Calculated properties

| Formula | Space group | Theory | Width of the hyperbolic range of photon energy [eV] | Chroma C* | Lightness L* | Redness a* | Yellowness b* | Least plasma energy over polarisations [eV] |
|---|---|---|---|---|---|---|---|---|
| GeIn<sub>4</sub>Te<sub>5</sub> | I4/m, tetragonal | r2SCAN+rVV10 | 0.00 | 8 | 78 | -6 | -5 | 4.43 |
| HfN<sub>6</sub>Sc<sub>4</sub>Ti | C2/m, monoclinic | r²SCAN | 0.00 | 20 | 41 | 8 | -18 | 4.90 |
| Li<sub>2</sub>MgN<sub>16</sub>Ti<sub>12</sub>Zn | P4/mmm, tetragonal | r²SCAN | 0.00 | 12 | 63 | -6 | -10 | 4.71 |
| gamma'-CMo | P6<sub>3</sub>/mmc, hexagonal | r2SCAN+rVV10 | 0.00 | 2 | 82 | -1 | 1 | 5.01 |
| Al<sub>14</sub>SiTa<sub>2</sub>Zn<sub>3</sub> | C2/m, monoclinic | r²SCAN | 0.00 | 0.0 | 89 | 0.00 | 0.0 | 3.61 |
| Au<sub>3</sub>PdS<sub>8</sub> | P2/m, monoclinic | r²SCAN | 0.00 | 13 | 57 | 11 | 6 | 2.00 |
| InNa<sub>3</sub>Pt | P-6m2, hexagonal | r²SCAN | 0.00 | 12 | 83 | 7 | 10 | 4.39 |
| LuPtSn | F-43m | r²SCAN | 0.00 | 12 | 65 | -10 | -7 | 4.45 |